[PBEsol + Boltzmann transport] TiPt8 (I4/mmm) (remark: the same calculation in r2SCAN missed its lab check): phonon-limited electrical resistivity along a at 673 K = 24.7 μΩ-cm, electron-phonon resistivity at 673 K along [001] = 22.0 μΩ-cm, orientationally averaged phonon-limited resistivity at 673 K = 23.7 μΩ-cm
[RPBE + Boltzmann transport] hexagonal NbSi2 (remark: the same calculation in r2SCAN missed its lab check): phonon-limited electrical resistivity along a at 673 K = 112 μΩ-cm, electron-phonon resistivity at 673 K along [001] = 61.8 μΩ-cm, orientationally averaged phonon-limited resistivity at 673 K = 88.0 μΩ-cm
[r²SCAN+SOC + Boltzmann transport] SrCu2Si2 (I4/mmm) (remark: the same calculation in r2SCAN missed its lab check): phonon-limited electrical resistivity along a at 673 K = 28.4 μΩ-cm, electron-phonon resistivity at 673 K along [001] = 19.0 μΩ-cm, orientationally averaged phonon-limited resistivity at 673 K = 24.4 μΩ-cm
[RPBE + Boltzmann transport] LaCu2 (P6/mmm) (remark: the same calculation in r2SCAN missed its lab check): phonon-limited electrical resistivity along a at 673 K = 38.8 μΩ-cm, electron-phonon resistivity at 673 K along [001] = 66.2 μΩ-cm, orientationally averaged phonon-limited resistivity at 673 K = 45.0 μΩ-cm
[r²SCAN + Boltzmann transport] LuOs2Si2 (I4/mmm) (remark: this method missed its lab check): phonon-limited electrical resistivity along a at 673 K = 52.8 μΩ-cm, electron-phonon resistivity at 673 K along [001] = 42.8 μΩ-cm, orientationally averaged phonon-limited resistivity at 673 K = 49.0 μΩ-cm
[PBEsol + Boltzmann transport] δ-Pd2Al3 (P-3m1) (remark: the same calculation in r2SCAN missed its lab check): phonon-limited electrical resistivity along a at 673 K = 13.8 μΩ-cm, electron-phonon resistivity at 673 K along [001] = 18.7 μΩ-cm, orientationally averaged phonon-limited resistivity at 673 K = 15.1 μΩ-cm
[r²SCAN + Boltzmann transport] Pt2Si (I4/mmm) (remark: this method missed its lab check): phonon-limited electrical resistivity along a at 673 K = 11.1 μΩ-cm, electron-phonon resistivity at 673 K along [001] = 8.06 μΩ-cm, orientationally averaged phonon-limited resistivity at 673 K = 9.86 μΩ-cm
[r²SCAN+SOC + Boltzmann transport] MnP-type RhSi (remark: the same calculation in r2SCAN missed its lab check): phonon-limited electrical resistivity along a at 673 K = 579 μΩ-cm, ρph along the b axis at 673 K = 63.0 μΩ-cm, electron-phonon resistivity at 673 K along [001] = 173 μΩ-cm, orientationally averaged phonon-limited resistivity at 673 K = 128 μΩ-cm